Calculated properties

Zr₂Ni₃Ga (space group P6₃/mmc) | DFT (PBEsol) | net magnetic moment μ: 0.0 μB/atom
Mn₅GeB₂ (space group I4/mcm), hydrogen in an interstitial position (Hᵢ) | r2SCAN meta-GGA | difference in total cell magnetic moment (with minus without one interstitial H atom): 0.09 Bohr magnetons | loss of net moment upon insertion of a single hydrogen atom: -0.09 Bohr magnetons